r2SCAN predicts that α-NaAlO2 (R-3m) has a calculated bandgap of 6.0 eV.
r2SCAN predicts that Sr$_4$BeSi$_3$B$_2$O$_{14}$ (P$\bar{4}$2$_1$m) (no spin) has a calculated bandgap of 5.8 eV.
r²SCAN+U+rVV10 gives V$_3$O$_7$ (Pmm2) a crystal density of 3.70 g/cc and a N(E$_F$) of 0.06 per eV per atom. Experimentally, V3O7 (C2/c) has a density of 3.46 g/cm³ (single crystal, macroscopic density).
r2SCAN predicts that MgNi$_6$As$_4$ (P$\bar{6}$m2) has a 300 K resistivity of 8-nm-wide square nanowires from r2SCAN, corrected for spin-orbit interaction where applicable of 35.0 micro-ohm cm, a Drude relaxation time at 300 K (r2SCAN, with any spin-orbit correction) of 11.1 fs, a Ziman resistivity ρ$_e$-ph at T = 77 K (r²SCAN plus SOC correction, if any) of 5.89 micro-ohm cm, a r2SCAN plasma energy including any spin-orbit correction of 3.60 eV, a temperature coefficient of the phonon-limited resistivity at 300 K (r2SCAN, with any spin-orbit correction) of 0.357 % per K and a resistivity anisotropy ρ$_{max}$/ρ$_{min}$ (r2SCAN, with any spin-orbit correction) of 1.80.
r²SCAN+rVV10 gives Ti$_6$PbTe (Pm$\bar{3}$) an average volume per atom of 18 Å³/atom.
r2SCAN predicts that MgW$_3$O$_8$ (P$\bar{1}$) has a magnetic moment of 0.0 μ_B/atom.
r2SCAN gives BaSnP$_2$S$_6$(10$\bar{1}$) (P2$_1$) an ionization potential (IP) of 5.9 eV.
r²SCAN+rVV10 gives Y$_3$BiMgSe$_3$ (P4/mmm) a crystal density of 6.05 g/cc, a cohesive energy per atom of 4.78 eV per atom and a N(E$_F$) of 0.301 per eV per atom.
r2SCAN predicts that CrSi$_{12}$As$_6$ (R$\bar{3}$) (no spin) has a crystal density of 3.40 g/cc, a cohesive energy per atom of 3.77 eV per atom and a N(E$_F$) of 0.191 per eV per atom.
r2SCAN predicts that Na2MgCdP2 (P3m1) has a shear modulus μ of 32 GPa and a Young's modulus (Y) of 78 GPa.
r2SCAN gives Bi$_{12}$SiO$_{20}$(211) (I23) a surface formation energy of 0.6 J/m2.
r²SCAN+rVV10 gives Nb4C3S2 (P-3m1) a shear modulus μ of 70 GPa and a Young's modulus (Y) of 173 GPa.
r²SCAN+rVV10 gives chalcopyrite MgSiAs$_2$ a compression modulus of 67 GPa.
HSE06 gives Mg$_4$HfN$_4$ (P$\bar{4}$3m) a calculated direct band gap of 3.95 eV.
HSE06 gives TlPb$_4$LaSe$_6$ (I4$_1$/amd) a calculated direct band gap of 0.72 eV.
r2SCAN predicts that Na2PtAl3O6 (R-3m) has an average volume per atom of 10 Å³/atom.